First-principles data

Crystal, Space group, experiment, Method, Remark, Formation energy [eV per atom]
spinel magnesium thioaluminate, -, -, PBEsol, -, -1.2
lanthanum ruthenium iron boride (La₃Ru₄Fe₄B₆), No. 42, -, SevenNet-0 (machine-learned potential), -, -0.4
Ag6O2ClI, P4/mmm, -, MACE-MPA-0 (machine-learned potential), -, -0.2
V5Fe3CoSb4, R3m, -, PBE, -, -0.1
TaN, P63/mmc, "TaN (phase not stated): formation enthalpy = -252.3 kJ/mol, or -1.307 eV/atom (298 K)", PBE, -, -0.9
AlBNP, No. 25, -, PBE+D3(BJ), -, -0.4
CuSe, P4/nmm, "CuSe (α, P63/mmc): formation enthalpy = -39.5 kJ/mol (298.15 K, direct synthesis calorimetry)", revPBE, doubtful: it includes the strain energy of another functional's geometry, 0.0
palladium nickel silicide (Pd₃Ni₃Si₂), No. 47, -, rSCAN, doubtful: it includes the strain energy of another functional's geometry, -0.3
Cd6SSe4Te, P3m1, -, PBE, -, -0.6
F₂GaH, No. 123, -, LDA, -, -1.8
LiCuS, F-43m, -, PET-OMAD-S (machine-learned potential), -, -0.8
Mn₂AuGa intermetallic, No. 123, -, r²SCAN, doubtful: it includes the strain energy of another functional's geometry, -0.2